Calculated properties

When Au on Mo's site in α-MoO3 (space group Pnma) is calculated with DD-RSH-CAM (remark: the carriers may be the host's own; a charge may not be stable), the q$_{min}$ (lowest stable charge state) is -5 e.
We ran r2SCAN on HSE06 geometries on a pair made of boron on the magnesium site and scandium on the magnesium site in MgO (magnesia) (charge +1, spin 1/2, about Cs symmetry, nucleus: Sc with 6 O at 2.04 to 2.19 Å, part of the defect, 3.45 Å from the atom with the most spin) (remark: transition-metal guests' couplings missed their lab check) and found that its isotropic ⁴⁵Sc hyperfine coupling constant A$_{iso}$ is -2.97 MHz and its ⁴⁵Sc dipolar hyperfine coupling constant T (A$_{∥}$ = a$_{iso}$ + 2T) is 0.26 MHz.
We ran RPBE + harmonic transition-state theory on rescaled r2SCAN geometries and vibrations on migration of the phosphorus interstitial in Ti$_{2}$N (dititanium nitride) (space group P4$_{2}$/mnm) (in its stable configuration P displaces N and occupies its site, along [001], where diffusion is fastest) (remark: not checked against measurements; the lowest interstitial has a host atom off its site, which may take a high barrier to reach; in the undisturbed crystal it would dissolve less, bind to vacancies more strongly and perhaps move faster; one saddle of the network is mostly a move of host atoms, with an assumed prefactor; a lower path may have been missed; reaching this path from the most stable site may cost more) and found that its log10 diffusivity (m²/s, T = 100 °C) is -16.2, its log10 diffusivity (m²/s, T = 400 °C) is -12.5, its log10 diffusivity (m²/s, T = 800 °C) is -10.7, its effective activation energy of diffusivity, −k$_{B}$ d(ln D)/d(1/T), at 400 °C is 0.62 eV and its log10 of the diffusion pre-exponential factor D$_{0}$ (m²/s) at 400 °C is -7.8.
We ran rev-vdW-DF2 on r2SCAN+rVV10 geometries on 1T-ZrS$_{2}$ monolayer, free-standing, with adjacent upper-face and lower-face S vacancies at minimum separation and one Bi atom (remark: the same calculation in r2SCAN+rVV10 missed its lab check; may not be converged; the empty opening is metastable) and found that its energy of the lowest-energy site referenced to the adatom on the pristine sheet is -2.56 eV and its energy at the top of the pass-through path measured from the adatom state on the pristine monolayer is -0.91 eV.
When the breaking of the Al-O bond in a cluster model of Al$_{2}$O$_{3}$, AlF$_{2}$(H$_{2}$O)-OAl(OH)$_{2}$(H$_{2}$O), on reaction with H$_{3}$PO$_{4}$ in the aqueous phase (3 extra explicit H2O, [etchant] = 1 M, incoming ligand coordinates to the metal first) is calculated with ωB97M-V/C-PCM//B3LYP-D4 (remark: this method missed its lab check; includes the metal's uptake of water; the metal may hold too few waters; forms with a further bridge, which can be much lower, were left out), the G(reactant complex) − G(separated reactants) at 25 °C is -43.8 kJ/mol, the relative Gibbs energy of TS1 (Al-O formation, 25 °C, separated reactants taken as zero) is -31.6 kJ/mol, the G$_{rel}$ of the intermediate after coordination of a new non-water ligand to the metal and before bond cleavage (25 °C, reference: separated reactants) is -70.9 kJ/mol, the ΔG‡(TS2) with respect to the separated reactants for Al–O bond scission at 25 °C is -33.4 kJ/mol and the relative Gibbs energy of the post-reaction complex (25 °C, separated reactants as zero) is -65.2 kJ/mol.
When a surface Si atom (bonded to H and 3 N; 0.2 Å below the adsorbate-free surface's top heavy atom) beside reacted SiH2(NHtBu)2 (split into C8H19N2Si (on N and Si), H (on Si) and 2 × H (on N)) on bare β-Si3N4(0001) (coverage 0.67 per nm²) is calculated with PBEsol ΔSCF on r2SCAN+rVV10 geometries (remark: its lab check passed, but had no case like this; the surface is metastable, as it has a lower form; other products may be lower), the Si 2p3/2 core-level binding energy (CLBE, from the surface's pre-adsorption vacuum level, aligned to one measured peak) is 106.71 eV and the Si 2p3/2 core-level shift with respect to the substrate line is -0.01 eV.
We ran rev-vdW-DF2 on an adsorbed Br atom on the Al-terminated Al$_{3}$Ta(110) surface precovered with 8.6 C atoms/nm² (simulation cell of 1.4 nm² in the surface plane) (remark: the surface itself rearranges; the layer rearranges into a lower form than its reference; the layer has a lower arrangement that the search missed; may include a further rebuilding of the surface) and found that its adsorption-induced work function shift Δφ is 0.02 eV and its wavenumber of the stiffest harmonic adsorbate mode is 155 cm⁻¹.
We ran RPBE//rev-vdW-DF2 on Al(CH2CHCH2)Cl2 adsorbed on Al-terminated NiAl(100) (remark: the same calculation in rev-vdW-DF2 missed its lab check on binding energies) and found that its Gibbs adsorption energy within the harmonic approximation at 200 °C and 10 Pa is -0.43 eV, its Gibbs adsorption energy within the harmonic approximation at 300 °C and 10 Pa is -0.11 eV and its Gibbs adsorption energy within the harmonic approximation at 400 °C and 10 Pa is 0.20 eV.
We ran HSE06 on the chlorine interstitial in polar orthorhombic zirconium oxide (μ$_{i}$ = μ$_{i}$(pure element) for every species) (remark: a lower state may be missing; not checked against measurements) and found that its defect formation energy of the -3 charge state for E$_{F}$ at the valence band edge is 16.73 eV and its defect formation energy of the -4 charge state for E$_{F}$ at the valence band edge is 22.07 eV.
When an O atom (bonded to 3 Ga at 1.86 to 1.98 Å) in amorphous Ga-Zn-O with Ga:Zn = 5:1 (non-defective cell, melt-quench realization 3) is calculated with r2SCAN (remark: such values missed their lab check; a learned potential made the glass; the sign means little, as η is near 1), the ¹⁷O NMR quadrupolar coupling parameter C_Q is -5.04 MHz and the asymmetry η$_{Q}$ of the quadrupole coupling tensor is 1.
When a pair made of magnesium on the aluminum site and yttrium on the aluminum site in AlN (aluminum nitride) (charge 0, spin 1/2, about Cs symmetry, nucleus: Al with 4 N at 1.85 to 1.88 Å, 1.87 Å from the atom with the most spin, mean of 2 alike) is calculated with HSE06 (remark: the isotropic part lacks core polarization), the ²⁷Al principal hyperfine constant A$_{ii}$ (smallest in magnitude) is -24.7 MHz, the principal ²⁷Al hyperfine coupling of second-largest magnitude is -26.7 MHz and the ²⁷Al principal hyperfine constant A$_{ii}$ (largest in magnitude) is -27.5 MHz.
When the etch step (*Si)3CH + O(g) → (*Si)3C• + OH(g) (O• taking H) on 4H-SiC(000$\bar{1}$) with every top-layer C atom bearing a single H (lateral cell area of 0.98 nm²) is calculated with r2SCAN+rVV10 (remark: on the hexagonally stacked one of this polytype's two terraces), the change in zero-point energy from the separated reactants to the transition state is -0.08 eV and the ΔE$_{ZPE}$ for the reaction, from isolated reactants to isolated products is -0.07 eV.
When the TiN/o-ZrO$_{2}$/TiN stack in short circuit ((001)-oriented Pca2_1 film, Ti-terminated (111) electrodes) (8 cation planes thick, rock-salt TiN strained to fit the film, abrupt single-domain model, polarization counted from cubic fluorite, with 1/2 O removed for each outermost cation at its top interface) is calculated with PBEsol on r2SCAN+rVV10 geometries (remark: not checked against measurements), the energy difference between polarization states (up minus down) is 0.03 J/m2.
We ran PBEsol on r2SCAN+rVV10 geometries on a short-circuited Rh(111)/Hf$_{0.5}$Zr$_{0.5}$O$_{2}$(111)/Rh(111) capacitor with the film in the ferroelectric Pca2_1 phase (6 cation planes thick, ordered alloy, fcc Rh strained to fit the film, abrupt single-domain model, polarization counted from cubic fluorite, with 1/2 N added for each outermost cation at its top interface, at the bottom electrode) (remark: the same calculation in r2SCAN+rVV10 missed its lab check; includes any change in the interface's bonding) and found that its change in electron Schottky barrier height on polarization reversal (P away from minus toward the electrode) is -0.08 eV.
When a shorted capacitor of wurtzite AlN (0001) between Ru(0001) electrodes (8 cation planes thick, hcp Ru strained to fit the film, abrupt single-domain model, with 1/3 N added for each outermost cation at its top interface) is calculated with RPBE on r2SCAN+rVV10 geometries (remark: not checked against measurements), the average electron barrier of the two contacts, poled up minus poled down is 0.17 eV and the energy difference between polarization states (up minus down) is -0.94 J/m2.
We ran r2SCAN+rVV10 on a Br atom (bonded to Hf, and to Ti of the surface; one of 4 alike) of intact adsorbed HfBr4 on hydroxylated anatase TiO$_{2}$(001) surface (4.7 terminal OH/nm²) (at a coverage of 0.78/nm²) (remark: the real surface's full reconstruction is left out) and found that its length of the Br–Hf bond is 2.79 Å, its d(Br–Ti_surf) is 2.69 Å and its perpendicular height above the outermost heavy atom of the adsorbate-free substrate is 1.0 Å.
When the aqueous equilibrium [Hf(OH)2(H2O)6]²⁺ + C6H5NO2 ⇌ [Hf(C6H4NO2)(OH)(H2O)5]²⁺ + 2 H2O (ligand, in any protonation state: picolinate) is calculated with ωB97M-V/C-PCM//B3LYP-D4 with no outer waters (remark: not checked against measurements, and ωB97M-V/SMD's mean absolute error on binding constants is 9.3 log units), the common logarithm of the reaction equilibrium constant at 25 °C is 9.2.
When Cl on O's site next to Hf on Al's site in alpha-Al2O3 (space group R-3c) (in its lowest form at each charge) is calculated with HSE06 (remark: the supercell may bias an open shell's anisotropy; not checked against measurements), the lowest eigenvalue of the elastic dipole tensor in charge state +1, with the Fermi level at the VBM (positive for lattice expansion) is 27.6 eV, the intermediate principal value of the elastic dipole tensor (positive = expansive) for charge state +1, Fermi level at the VBM is 36.2 eV and the largest principal value of the elastic dipole tensor in charge state +1 with the Fermi level at the VBM (positive for lattice expansion) is 42.4 eV.
When Al-N bond breaking by OH⁻(aq) in AlN modeled as an Al(OH)$_{2}$(H$_{2}$O)-NH$_{2}$ cluster (3 extra explicit H2O, [etchant] = 1 M, hydrolysis pathway) is calculated with DLPNO-CCSD(T)/CBS//B3LYP-D4 plus ωB97M-V/SMD solvation (remark: this method missed its lab check; the metal has fewer neighbors than in many solids, so may react far more easily than its film; the metal may hold too few waters; ωB97M-V's barriers on metals are below measured ones), the Δ‡G at 25 °C (greatest increase from the reactants or any preceding local minimum) is 1.6 kJ/mol and the per-bond log10 TST rate (rate in s⁻¹) for 1 M etchant at T = 25 °C is 12.5.
When the reaction Nb-O + HBr → Nb-Br + H-O of one molecule with one Nb-O bond in Nb$_{2}$O$_{5}$ in non-crystalline form (one bond chosen for a low-lying TS, d(Nb–O) = 3.39 Å, ∠Nb–O–Nb = 113° and 134° from this bond, 5 O on the attacked Nb, 2 Nb on the leaving O) is calculated with r2SCAN+rVV10 (remark: this method missed its lab check on reaction energies; a learned potential made the glass; other bonds change too; the search is unsure in glasses with a metal; the molecule falls apart with no barrier; the attacked bond doesn't fully break; counted from a lower form of the glass), the ΔG$_{r}$ (T = 25 °C, p$_{i}$ = 1 bar for every gas) is -0.39 eV, the ΔG$_{r}$ (T = 400 °C, p$_{i}$ = 1 bar for every gas) is 0.19 eV and the ΔG$_{r}$ (T = 900 °C, p$_{i}$ = 1 bar for every gas) is 0.94 eV.
We ran PBEsol ΔSCF on r2SCAN geometries on a Hf atom (bonded to 1 H at 1.99 Å, 5 O at 2.07 to 2.31 Å and 1 N at 2.34 Å; bonded to the added H; 2.4 Å into the amorphous HfO2 from the electrode's outer plane) at interstitial H (1.6 Å into the amorphous HfO2 from the electrode's outer plane) in a stack of amorphous HfO2 between TiN(001) electrodes (remark: atoms' shifts narrowly missed their lab check; one small model of the interface; the stack has a lower, rebuilt form; includes a wider rearrangement of the stack; atoms move off their sites; a final state screened by an electron from the metal, up to 1 eV under the poorly screened one; the oxide's binding energies are probably too high) and found that its ΔBE (Hf 4f, Fermi-referenced solid minus vacuum-referenced HfF$_{4}$ gas) is -8.37 eV.
When thermal ALD of Ti5Si3 on Si/Ti-terminated Ti5Si3(0001) from Ti(N(CH3)2)2Cl2, then SiH3N(CH3)2 (doses: 10 Pa for 2 s then 100 Pa for 10 s, with 5 s purges) is calculated with a mean-field microkinetic model on r2SCAN+rVV10//rev-vdW-DF2 (worse than guessing on published processes) (remark: this model missed its lab check; growth from the precursor alone may be false; the model has no sink for the precursor's carbon, so any that stays limits growth; no growth of Ti5Si3, with solid TiN favoured; that may be false, as this functional puts deposition too far uphill), the net Si growth per cycle at 100 °C is 0.00 atoms/nm² and the net Ti growth per cycle at 100 °C is 0.00 atoms/nm².
When HCHO adsorbed on Ru(0001) precovered with 2,4-dimethylpentadienyl at 1.3 per nm² (1.59 nm² cell, dmpd: 2,4-dimethylpentadienyl) is calculated with r2SCAN+rVV10//rev-vdW-DF2 (remark: the same calculation in rev-vdW-DF2 missed its lab check on clean surfaces; the clean surface's cell may differ in width), the adsorption energy relative to that on the clean surface (positive = destabilized) is -0.07 eV.
We ran binary-encounter-Bethe (BEB) theory on Hartree-Fock orbitals with an ωB97M-V threshold on gaseous SnFBr3 (name: tribromofluorotin) (remark: this method missed its lab check) and found that its peak electron-impact total ionization cross section (TICS) is 14.6 Å².